r2SCAN+rVV10 predicts that Nb2OF8 (P2/c) has an electron effective mass m* of 18.00 m_0.
r2SCAN+rVV10 gives KTl2PaS4 (#10) an electron effective mass m* of 2.90 m_0.
r2SCAN gives MgBe2TeO6 (C2/c) an electron effective mass m* of 0.53 m_0.
r2SCAN+rVV10 predicts that C2H12Cl2N8O10Sr (#2) has an electron effective mass m* of 0.77 m_0.
r2SCAN predicts that BaAgZr2F11 (#88) has an electron effective mass m* of 44.00 m_0.
r2SCAN+rVV10 gives C30H38O6 (#2) an electron effective mass m* of 2.00 m_0.
r2SCAN predicts that Y3MnAlS7 (P63) has an electron effective mass m* of 2.20 m_0.
r2SCAN predicts that La3Si2O7Cl3 (#4) has an electron effective mass m* of 34.00 m_0.
r2SCAN+rVV10 gives C17H19NO3 (#4) an electron effective mass m* of 24.00 m_0.
r2SCAN+rVV10 predicts that C10H4Fe2O7S (P-1) has an electron effective mass m* of 27.00 m_0.
r2SCAN+rVV10 gives C10H14Cl2N10O (P2/c) an electron effective mass m* of 5.40 m_0.
r2SCAN predicts that LaCdAsO (#129) has an electron effective mass m* of 0.54 m_0.
r2SCAN predicts that half-Heusler VRuSb has an electron effective mass m* of 0.59 m_0.
r2SCAN predicts that PbMnPuO6 (#163) has an electron effective mass m* of 18.00 m_0.
r2SCAN gives Ca4Ta2O9 (#176) an electron effective mass m* of 2.20 m_0.
r2SCAN+U predicts that CoNb2O6 (C2/m) has an electron effective mass m* of 1.90 m_0.
r2SCAN predicts that Li4TaN3 (Ibca) has an electron effective mass m* of 1.10 m_0.
r2SCAN gives lead hexafluorozirconate (#225) an electron effective mass m* of 1.50 m_0.
r2SCAN gives gallium(III) fluoride (#62) an electron effective mass m* of 0.51 m_0.
r2SCAN+rVV10 predicts that C12H10N2S2 (#4) has an electron effective mass m* of 12.00 m_0.
r2SCAN+rVV10 gives C12H8FeN4S2 (C2/c) an electron effective mass m* of 1.70 m_0.
r2SCAN+rVV10 gives LiHgI3 (#36) an electron effective mass m* of 0.49 m_0.
r2SCAN+rVV10 predicts that Rb2Li2TeSe (#99) has an electron effective mass m* of 0.29 m_0.
r2SCAN gives Na3ZnH5 (#140) an electron effective mass m* of 0.87 m_0.